Compound, System, Theory, Remark, net number of Co atoms deposited per unit area per cycle at 100 °C [atoms/nm²], net number of Co atoms deposited per unit area per cycle at 200 °C [atoms/nm²], net number of Co atoms deposited per unit area per cycle at 300 °C [atoms/nm²], net number of Co atoms deposited per unit area per cycle at 400 °C [atoms/nm²]
thermal ALD Co from Co(C5H5)2 and HCHO on Co(0001) substrates, "doses: 10 Pa for 2 s then 100 Pa for 10 s, with 5 s purges", a mean-field microkinetic model on r²SCAN+rVV10//rev-vdW-DF2 (worse than guessing on published processes), "this model missed its lab check; the model has no sink for the precursor's carbon, so any that stays limits growth; saturation is unsure, as dense layers rebuild the surface; no growth of Co, with solid C favoured; that may be false, as this functional puts deposition too far uphill", 0.00, 0.014, 0.00, 0.00